{"formula": "Al₂O₃(0001) (α phase, clean surface)", "case": "surface O atom (bonded to 3 Al, and to Si of the adsorbate; 0.1 Å above the adsorbate-free surface's top heavy atom) beside the adsorbed product of the step SiMe3(NMe2) → SiMe3* + NMe2*, coverage 0.73 per nm²", "xc": "r²SCAN ΔSCF on r²SCAN+rVV10 geometries", "remark": "its lab check passed, but had no case like this; the product may have lower forms", "O 1s XPS peak position on a binding-energy scale zeroed at the adsorbate-free surface's vacuum level and calibrated with one measured line [eV]": 536.57, "O 1s relative binding energy (substrate line set to zero) [eV]": 1.23, "O 1s BE shift from the substrate line (initial-state part only) [eV]": 1.14, "core-hole screening contribution to the O 1s BE shift relative to the substrate signal [eV]": 0.09}
{"formula": "hydroxylated (0001) surface of wurtzite ZnO with 5.6 bridging OH groups per nm²", "case": "surface O atom (bonded to Zn, and to Zr of the adsorbate; 0.5 Å above the adsorbate-free surface's top heavy atom) beside the adsorbed product of the step O-H* + ZrCl4 → O-ZrCl3* + HCl, coverage 0.92 per nm²", "xc": "r²SCAN ΔSCF on r²SCAN+rVV10 geometries", "remark": "its lab check passed, but had no case like this; the slab has an unscreened polarization field; the slab's own field lowers the top's lines by roughly 0.2 eV against the substrate's; the product may have lower forms", "O 1s XPS peak position on a binding-energy scale zeroed at the adsorbate-free surface's vacuum level and calibrated with one measured line [eV]": 532.85, "O 1s relative binding energy (substrate line set to zero) [eV]": -0.43, "O 1s BE shift from the substrate line (initial-state part only) [eV]": -0.61}
{"formula": "α-cristobalite SiO2(101) with 4.9 single silanols per nm²", "case": "O atom (in Cl2HOZr; bonded to H and Zr; donating an H bond to O) of the adsorbed product of the step O-ZrCl3* + H2O → O-ZrCl2(OH)* + HCl (earlier: ZrCl4 binds at O-H and loses Cl as HCl), coverage 0.61 per nm²", "xc": "PBEsol ΔSCF on r²SCAN+rVV10 geometries", "remark": "its lab check passed, but had no case like this; the product may have lower forms", "O 1s XPS peak position on a binding-energy scale zeroed at the adsorbate-free surface's vacuum level and calibrated with one measured line [eV]": 536.94, "O 1s relative binding energy (substrate line set to zero) [eV]": -1.00}
{"formula": "am-HfO₂ with a surface OH concentration of 6.7 per nm²", "case": "surface O atom (bonded to Hf, and to Si of the adsorbate; accepting an H bond from O; 1.1 Å below the adsorbate-free surface's top heavy atom) beside reacted SiCl4 (split into Cl3Si (on O) and Cl (on Hf)), coverage 0.84 per nm²", "xc": "HSE06 ΔSCF on r²SCAN+rVV10 geometries", "remark": "its lab check passed, but had no case like this; one small patch, and a learned potential made the glass; other products may be lower", "O 1s XPS peak position on a binding-energy scale zeroed at the adsorbate-free surface's vacuum level and calibrated with one measured line [eV]": 536.10, "O 1s relative binding energy (substrate line set to zero) [eV]": 1.75}
{"formula": "hydroxylated m-ZrO₂(-111) slab with 4.5 bridge-bonded OH per nm² of surface", "case": "surface O atom (bonded to H and Zr; accepting an H bond from O; 0.3 Å above the adsorbate-free surface's top heavy atom) beside intact adsorbed SiMe2(NMe2)2, coverage 0.75 per nm²", "xc": "r²SCAN ΔSCF on r²SCAN+rVV10 geometries", "remark": "its lab check passed, but had no case like this; a bond of the surface opens", "O 1s XPS peak position on a binding-energy scale zeroed at the adsorbate-free surface's vacuum level and calibrated with one measured line [eV]": 535.37, "O 1s relative binding energy (substrate line set to zero) [eV]": 0.70, "O 1s BE shift from the substrate line (initial-state part only) [eV]": -0.30, "core-hole screening contribution to the O 1s BE shift relative to the substrate signal [eV]": 1.00}
{"formula": "hydroxylated bixbyite In2O3(111), with 3.4 bridging OH per nm²", "case": "O atom (in CH3O3S; bonded to S, and to In of the surface; one of 3 alike) of the adsorbed product of the step OH* + MeSO3H → O3SMe* + H2O, coverage 0.56 per nm²", "xc": "HSE06 ΔSCF on r²SCAN+rVV10 geometries", "remark": "its lab check passed, but had no case like this; the product may have lower forms", "O 1s XPS peak position on a binding-energy scale zeroed at the adsorbate-free surface's vacuum level and calibrated with one measured line [eV]": 536.85, "O 1s relative binding energy (substrate line set to zero) [eV]": 3.02}
{"formula": "Rh(111) (clean surface)", "case": "O atom (bonded to C, and to Rh of the surface) of intact adsorbed EtCOOH, coverage 1.01 per nm²", "xc": "PBEsol ΔSCF on r²SCAN+rVV10 geometries", "remark": "its lab check passed, but had no case like this", "Fermi-referenced O 1s XPS binding energy calibrated to a single measured peak [eV]": 532.13}
{"formula": "am-Ta₂O₅ with a surface OH concentration of 4.7 per nm²", "case": "surface O atom (bonded to H and Ta; 0.3 Å below the surface's top heavy atom)", "xc": "HSE06 ΔSCF on r²SCAN+rVV10 geometries", "remark": "its lab check passed, but had no case like this; one small patch, and a learned potential made the glass; the surface is metastable, as it has a lower form", "binding energy E_b of the oxygen 1s level with respect to the vacuum level on a scale anchored to one measured peak [eV]": 537.41, "O 1s relative binding energy (substrate line set to zero) [eV]": 2.09}
{"formula": "HfO₂ (amorphous) contacted on both sides by Ti₃AlC(001)", "case": "O atom (bonded to 2 Hf at 2.00 to 2.05 Å and 1 Ti at 2.02 Å; 2.0 Å into the amorphous HfO2 from the electrode's outer plane) in a stack", "xc": "PBEsol ΔSCF on r²SCAN geometries", "remark": "atoms' shifts narrowly missed their lab check; one small model of the interface; the stack's own moments are left out; the oxide's binding energies are probably too high", "XPS binding energy of O 1s with respect to the Fermi level, calibrated to a single experimental line [eV]": 530.95}
{"formula": "TiN(111), with a full layer of O in the places of the next N, and H on one O in three", "case": "surface O atom (bonded to H and 3 Ti; donating an H bond to O, donating an H bond to S; 0.1 Å below the adsorbate-free surface's top heavy atom) beside reacted MeSO3H (split into CH3O3S (with no bond to the surface) and H (on O)), coverage 1.08 per nm²", "xc": "RPBE ΔSCF on r²SCAN+rVV10 geometries", "remark": "its lab check passed, but had no case like this; an idealized termination; other products may be lower", "Fermi-referenced O 1s XPS binding energy calibrated to a single measured peak [eV]": 531.26}
{"formula": "Si(100)-(2×1) with the dangling bond of every dimer atom saturated by one Cl", "case": "O atom (in Cl2MoO2; bonded to Mo, and to Si of the surface) of reacted MoO2Cl2 (turned into Cl3MoO2 (with Cl from the slab, on Si)), coverage 0.85 per nm²", "xc": "r²SCAN ΔSCF on r²SCAN+rVV10 geometries", "remark": "its lab check passed, but had no case like this; other products may be lower; less sure, as electrons probably drifted into a level that the hole pulls down", "O 1s XPS peak position on a binding-energy scale zeroed at the adsorbate-free surface's vacuum level and calibrated with one measured line [eV]": 536.59}
{"formula": "monoclinic HfO₂(010) film with Mo(110) top and bottom electrodes and 5.6 × 10¹⁴ cm⁻² of extra oxygen", "case": "O atom (bonded to 4 Hf at 2.12 to 2.40 Å; 2.2 Å from the defect's centre; 4.0 Å into the monoclinic HfO2(010) from the electrode's outer plane) at an O vacancy (1.9 Å into the monoclinic HfO2(010) from the electrode's outer plane) in a stack", "xc": "LAK ΔSCF on r²SCAN geometries", "remark": "atoms' shifts narrowly missed their lab check; one small model of the interface; the oxide's binding energies are probably too high", "XPS binding energy of O 1s with respect to the Fermi level, calibrated to a single experimental line [eV]": 531.24}
{"formula": "bare, distorted (100) surface of cubic TaN", "case": "O atom (bonded to C, and to Ta of the surface) of intact adsorbed acetic acid, coverage 0.65 per nm²", "xc": "r²SCAN ΔSCF on r²SCAN+rVV10 geometries", "remark": "its lab check passed, but had no case like this; the thin slab distorts; the surface is metastable, as it has a lower form; the slab is probably too thin, so it may be 0.4 eV off; at best metastable, as a reacted form is lower", "Fermi-referenced O 1s XPS binding energy calibrated to a single measured peak [eV]": 531.81}
{"formula": "clean amorphous InGaZnO₄", "case": "O atom (in C2H3O2; bonded to C, and to Zn of the surface) of reacted acetic acid (split into C2H3O2 (on In and Zn) and H (on O)), coverage 0.86 per nm²", "xc": "HSE06 ΔSCF on r²SCAN+rVV10 geometries", "remark": "its lab check passed, but had no case like this; one small patch, and a learned potential made the glass; other products may be lower", "O 1s XPS peak position on a binding-energy scale zeroed at the adsorbate-free surface's vacuum level and calibrated with one measured line [eV]": 538.07, "O 1s relative binding energy (substrate line set to zero) [eV]": 2.03}
{"formula": "Mo(110), with half a layer of O in threefold hollows (2×1)", "case": "surface O atom (bonded to 3 Mo, and to Mo of the adsorbate; 0.1 Å above the adsorbate-free surface's top heavy atom; one of 2 alike) beside reacted MoCl5 (split into Cl4Mo (on Mo and O) and Cl (on Mo)), coverage 0.89 per nm²", "xc": "r²SCAN ΔSCF on r²SCAN+rVV10 geometries", "remark": "its lab check passed, but had no case like this; other products may be lower", "Fermi-referenced O 1s XPS binding energy calibrated to a single measured peak [eV]": 530.57}
{"formula": "clean (010)-oriented NiSi surface (Pnma convention, b shorter than a and c)", "case": "O atom (bonded to Mo, and to Si of the surface; one of 2 alike) of intact adsorbed MoO2Cl2, coverage 0.89 per nm²", "xc": "r²SCAN ΔSCF on r²SCAN+rVV10 geometries", "remark": "its lab check passed, but had no case like this; the thin slab distorts; the surface is metastable, as it has a lower form", "Fermi-referenced O 1s XPS binding energy calibrated to a single measured peak [eV]": 530.01}